Task: estimate the r²SCAN-D4/SMD//B3LYP-D4 result for the cleavage of the Si–Si bond in the Si cluster model SiH2(OH)-Si(OH)3 by HF in water (associative pathway, 3 additional explicit waters, etchant concentration 1 mol/L) (remark: this method missed its lab check).
Answer: Gibbs energy of the reactant complex relative to the separated reactants (25 °C) 2.1 kJ/mol, Gibbs energy of the first transition state relative to the separated reactants (Si-F forms and 2 H transfers, 25 °C) 64.5 kJ/mol, Gibbs energy of the first intermediate relative to the separated reactants (adduct, 25 °C) 44.4 kJ/mol, Gibbs energy of the second transition state relative to the separated reactants (Si-Si breaks, 25 °C) 87.0 kJ/mol, Gibbs energy of the second intermediate relative to the separated reactants (with the bond broken and a new group on the center, 25 °C) 67.4 kJ/mol and Gibbs energy of the product complex relative to the separated reactants (25 °C) -120.3 kJ/mol

Q: What does PBE0-D3(BJ)/SMD//B3LYP-D4 give for the aqueous cleavage of the Ga-As bond of Ga(OH)2(H2O)-AsH2 (a cluster model of GaAs) by water (3 further explicit waters, in pure water, hydrolysis) (remark: this method missed its lab check; no saddle was found, so a constrained structure stands in for it; includes the metal's uptake of water; the metal may hold too few waters)?
A: The Gibbs energy of the second transition state relative to the separated reactants (Ga-As breaks, 25 °C) is 92.6 kJ/mol.

Task: estimate the rev-vdW-DF2 result for the reaction Ru(Me-amd)* + H* → Ru* + HMe-amd* on Ru(10-11) (HMe-amd: N,N'-dimethylacetamidine, Me-amd: N,N'-dimethylacetamidinate) (remark: the saddle is only one stage's, and another may be higher; DFT didn't follow the whole path).
Answer: Ru-N distance in the transition state (breaking bond) 2.08 Å, N-H distance in the transition state (forming bond) 1.36 Å, magnitude of the transition state's imaginary frequency (rigid slab) 1215 cm-1, net Bader charge on the adsorbate in the transition state -0.38 e and zero-point correction to the forward barrier -0.02 eV

Task: estimate the rev-vdW-DF2 result for the reaction HCO* → CH* + O* on N-terminated ε-TaN(10-11) (remark: this method missed its lab check).
Answer: activation barrier from the adsorbed reactant 1.16 eV

Q: What does PBE0-D3(BJ)//ωB97X-D3(BJ) give for the gas-phase electron-impact dissociative ionization e + FSO3H → OSFO2⁺ + H + 2e (parent molecule: fluorosulfonic acid) (remark: not checked against measurements)?
A: The thermochemical threshold energy at 0 K is 17.28 eV.

Task: estimate the r²SCAN+rVV10 result for NO adsorbed on hydroxylated monoclinic ZrO2(-111), with 4.5 bridging OH per nm² (coverage 0.75 per nm², intact).
Answer: net Bader charge on the adsorbate -0.05 e, vacuum level shift on adsorption -0.07 eV and magnitude of the adsorbate's Hirshfeld spin moment 0.94 μB

Task: estimate the HSE06 ΔSCF on r²SCAN geometries result for a Zn atom (neighbours O at 1.95, 2.02, 2.05 and 2.05 Å; nearest metal Zn at 2.77 Å) in amorphous gallium zinc oxide with an atomic Ga:Zn ratio of 1:2 (quenched sample no. 1, free of defects) (remark: not checked against measurements; a learned potential made the glass).
Answer: core-level Zn 2p binding-energy shift (relative to its element's mean in the defect-free film) 0.16 eV

Q: What does r²SCAN+rVV10 give for a loss peak (mostly the scissor of NH2 bonded to Si) in the infrared difference spectrum (after less before, reacting groups only, field normal to the surface, 20 cm-1 line width) of the step N-H* + SiMe3Cl → N-SiMe3* + HCl on β-Si3N4(0001) functionalized with NH2 at 6.0/nm² and NH at 6.0/nm² (in-plane cell area of 1.5 nm²) (remark: such values missed their lab check in r2SCAN+rVV10; the product may have lower forms)?
A: The harmonic wavenumber is 1529 cm-1.

Task: estimate the rev-vdW-DF2 result for B2H6 on clean Ta(110) (coverage 0.81 per nm², reacted: split into 2 × BH2 (on Ta) and 2 × H (on Ta), 4 B-H bonds opened) (remark: the same calculation in r2SCAN+rVV10 missed its lab check).
Answer: reactive adsorption energy from the gas (negative if exothermic) -4.52 eV

Q: What does r²SCAN+rVV10 give for ClF3 adsorbed on TiN(111), with a full layer of O in the places of the next N (coverage 1.08 per nm², reacted: split into FCl (unbound) and 2 × F (on Ti), 2 Cl-F bonds opened) (remark: not checked against measurements; an idealized termination; other products may be lower)?
A: The reactive adsorption energy from the gas (negative if exothermic) is -6.96 eV.

Q: What does r²SCAN with HSE06 band edges give for the Pd_i defect in A-type lanthanum oxide (using elemental reference phases for the atomic chemical potentials) (remark: a lower state may be missing; not checked against measurements)?
A: The formation energy with Fermi level in mid gap is 3.51 eV and the most stable charge with Fermi level in mid gap is 1 e.

Task: estimate the HSE06 result for Si replacing Hf in the TiN(001)/m-HfO2(010)/TiN(001) stack with 7.5 additional O per square nanometre (distance to the outermost electrode plane 3.4 Å, interface 1, in HfO2 (monoclinic), coordination 7 O, sheet density 9.4×10¹³ cm⁻²) (remark: one site in one model; the defect moves or rebonds away from this site; includes a wider rearrangement of the stack; another form of the defect shifts it differently; only its sign was checked against measurements).
Answer: shift of the electron barrier (positive if the effective work function rises) -0.13 eV